Task: estimate the DFT (r2SCAN) result for triclinic Pd5Si2F2 (space group P1).
Answer: average volume per atom 15.9 Å^3/atom